MgBeZnTe<sub>3</sub> (P3m1, No. 156) / DFT (PBEsol) / average electron effective mass: 0.14 mₑ